DFT results

triclinic C30H35N3O4 in P1, No. 1
functional: r²SCAN+rVV10 shifted to the HSE06 gap
n (λ = 589 nm, E at 35° to c): 1.65
index of refraction at 589 nm along a principal axis tilted 41° from b: 1.74
refractive index at 589 nm in a direction 25° from the a axis: 1.89

monoclinic MgH4C4O6 in C2/c, No. 15
functional: r²SCAN shifted to the HSE06 gap
refractive index along a* (λ = 589 nm): 1.51
n (E ∥ c, λ = 589 nm): 1.63
index of refraction along b at a wavelength of 589 nm: 1.64

K2LiLuSb2 in Ibam
functional: r²SCAN+rVV10 shifted to the HSE06 gap
real part of the refractive index for E ∥ a at 589 nm: 3.00
index of refraction along b at a wavelength of 589 nm: 2.82
n (E ∥ c, λ = 589 nm): 3.19

triclinic Sr2Bi4Ti5O18 in P1, No. 1
functional: r²SCAN shifted to the HSE06 gap
n (λ = 589 nm, E at 38° to c): 2.34
index of refraction at 589 nm along a principal axis tilted 29° from b: 2.34
refractive index at 589 nm in a direction 14° from the a axis: 2.39